Simulation summary

Formula & Symmetry & Case & Theory & Remark & Calculated HOMO-LUMO energy gap ΔEHL [eV] \\
\hline
α-NiMoO4 & C2/m & N substituting for O (site 3 of 5), 6.25% N & PBEsol+SOC & - & 0.076 \\
InGa5AsSb5 & P3m1 & neutral Sb vacancy (site 5 of 5), 36-atom cell & DFT (PBEsol) & doubtful: the moment doesn't fit the electron count, so bands are partly filled on this k-mesh & 0.000 \\
Ga6PSb5 & P3m1 & - & r2SCAN meta-GGA & - & 0.000 \\
hexagonal Al3AsSb2 & P63mc & neutral Sb self-interstitial (Sb_i), 48-atom simulation cell & HSE06 hybrid DFT & - & 0.000 \\